First-principles data

tetragonal Cu2ZnTiS4 (P-42m, #111) | HSEsol | high-frequency dielectric constant: 6.77 | minimum optical phonon frequency at q = 0: 71 cm^-1 | maximum zone-center phonon frequency with LO-TO splitting: 494 cm^-1
orthorhombic ordered Na0.5Li1.5BeF4 (Pmma, #51) | r2SCAN | high-frequency dielectric constant: 1.87 | frequency of the lowest-lying optical mode: 57 cm^-1 | maximum zone-center phonon frequency with LO-TO splitting: 958 cm^-1 | 1/ε∞ − 1/ε_0: 0.399
tetragonal ordered CdSn0.5Si0.5P2 (I-4, #82) | r2SCANh | high-frequency dielectric constant: 9.38 | minimum optical phonon frequency at q = 0: 66 cm^-1 | maximum zone-center phonon frequency with LO-TO splitting: 482 cm^-1
trigonal PbLa4Ti4O15 (P-3c1, #165) | r2SCAN | high-frequency dielectric constant: 5.86 | minimum optical phonon frequency at q = 0: 42 cm^-1 | maximum zone-center phonon frequency with LO-TO splitting: 769 cm^-1 | mean polar phonon frequency: 89 cm^-1
orthorhombic BeVF4 (Cmcm, #63) | HSE06, on the structure from r2SCAN+rVV10 | high-frequency dielectric constant: 2.13
orthorhombic NaAlF4 (Cmcm, #63) | r2SCAN | high-frequency dielectric constant: 1.83
trigonal W3Si2O13 (P31m, #157) | r2SCAN+U | high-frequency dielectric constant: 3.75 | frequency of the lowest-lying optical mode: 70 cm^-1 | maximum zone-center phonon frequency with LO-TO splitting: 1216 cm^-1 | largest principal refractive index: 1.97 | maximum principal-axis Born charge Z* for W: 8.74 e
tetragonal Cs2MgHfO4 (I-4, #82) | PBE0 | high-frequency dielectric constant: 2.91 | minimum optical phonon frequency at q = 0: 50 cm^-1 | maximum zone-center phonon frequency with LO-TO splitting: 799 cm^-1